Calculated properties

corundum (Al2O3), carbon substituting for oxygen, charge +3, spin 1/2, about C1 symmetry, nucleus: Al with 5 O at 1.85 to 1.97 Å and 1 C at 2.18 Å, 2.18 Å from the atom with the most spin
functional: HSE
remark: the isotropic part lacks core polarization
principal ²⁷Al hyperfine coupling of smallest magnitude: 6.74 MHz
intermediate-magnitude principal value of the ²⁷Al hyperfine tensor: 7.20 MHz
largest-magnitude principal value of the ²⁷Al hyperfine tensor: 25.1 MHz

AlN, chlorine substituting for nitrogen, charge +1, spin 1/2, about Cs symmetry, nucleus: Al with 3 N at 1.85 to 1.87 Å, 1 Cl at 2.46 Å and 2 Al at 2.59 to 2.60 Å, with the most spin
functional: HSE
remark: the isotropic part lacks core polarization
principal ²⁷Al hyperfine coupling of smallest magnitude: 247 MHz
intermediate-magnitude principal value of the ²⁷Al hyperfine tensor: 247 MHz
largest-magnitude principal value of the ²⁷Al hyperfine tensor: 352 MHz